Computed values

DFT (LDA) gives SrPdO3 [P63mc] a calculated VBM–CBM gap of 1.42 eV. hybrid DFT (HSE06) gives MgSbS2Cl [#12] a calculated VBM–CBM gap of 2.72 eV. hybrid DFT (HSE06) predicts that LuAuOS [#67] (on the lattice of LaAuOS) has a calculated VBM–CBM gap of 1.15 eV. r2SCANh predicts that Ti3GeO8 [#47] (on the lattice of Sn3GeO8) has a calculated VBM–CBM gap of 2.16 eV.